DFT results

With HSE06, we obtain for a pair made of a H interstitial and a native O interstitial in HfO<sub>2</sub> (Pca2<sub>1</sub>) (charge 0, spin 1/2, about C1 symmetry, nucleus: O with 1 H at 0.99 Å and 3 Hf at 2.14 to 2.40 Å, part of the defect, 2.29 Å from the atom with the most spin) (remark: this charge is never the stable one; the electron may be partly the host's own) a ¹⁷O principal hyperfine coupling constant (smallest in magnitude) of -7.14 MHz, a principal component of A(¹⁷O) with the second-largest magnitude of -7.47 MHz, a largest-magnitude principal value of the ¹⁷O hyperfine tensor of -16.1 MHz and a core-polarisation term of the isotropic ¹⁷O HFCC of 2.05 MHz. Calculations on a pair made of a Ge-for-Si substitution and an O monovacancy in alpha-quartz SiO<sub>2</sub> (P3<sub>2</sub>21) (charge +1, spin 1/2, about C1 symmetry, nucleus: O with 1 Si at 1.61 Å and 1 Ge at 1.75 Å, 1.75 Å from the atom with the most spin, the 2nd highest in isotropic coupling's size of 3 such) with HSE06 (remark: this charge is never the stable one) yield a ¹⁷O principal hyperfine coupling constant (smallest in magnitude) of -71.0 MHz, a principal component of A(¹⁷O) with the second-largest magnitude of -71.3 MHz, a largest-magnitude principal value of the ¹⁷O hyperfine tensor of -106 MHz and a core-polarisation term of the isotropic ¹⁷O HFCC of 7.77 MHz. With HSE06, we obtain for a C-for-O substitution in sapphire (Al<sub>2</sub>O<sub>3</sub>) (charge +3, spin 1/2, about C1 symmetry, nucleus: O with 1 C at 1.43 Å and 3 Al at 1.95 to 2.07 Å, 1.43 Å from the atom with the most spin) a ¹⁷O principal hyperfine coupling constant (smallest in magnitude) of 3.73 MHz, a principal component of A(¹⁷O) with the second-largest magnitude of 5.18 MHz, a largest-magnitude principal value of the ¹⁷O hyperfine tensor of -34.4 MHz and a core-polarisation term of the isotropic ¹⁷O HFCC of 8.66 MHz. Calculations on a native O interstitial in wurtzite ZnO (P6<sub>3</sub>mc) (charge +1, spin 1/2, about C1 symmetry, nucleus: O with 4 Zn at 1.92 to 1.99 Å, 2.82 Å from the atom with the most spin, mean of 2 alike) with HSE06 yield a ¹⁷O principal hyperfine coupling constant (smallest in magnitude) of -2.12 MHz, a principal component of A(¹⁷O) with the second-largest magnitude of -2.16 MHz, a largest-magnitude principal value of the ¹⁷O hyperfine tensor of -14.8 MHz and a core-polarisation term of the isotropic ¹⁷O HFCC of 3.45 MHz. With HSE06, we obtain for a pair made of an Al-for-Ga substitution and Zn on the Ga site in ZnGaInO<sub>4</sub> (P2/m) (Ga and Zn ordered in rows, charge 0, spin 1/2, about Cs symmetry, nucleus: O with 1 Al at 1.93 Å and 3 Zn at 1.99 to 2.00 Å, 2.51 Å from the atom with the most spin) a ¹⁷O principal hyperfine coupling constant (smallest in magnitude) of 1.19 MHz, a principal component of A(¹⁷O) with the second-largest magnitude of 1.33 MHz, a largest-magnitude principal value of the ¹⁷O hyperfine tensor of -54.2 MHz and a core-polarisation term of the isotropic ¹⁷O HFCC of 15.7 MHz.